Pt5Al3 (Pbam) / r²SCAN / bulk modulus B$_{0}$: 221 GPa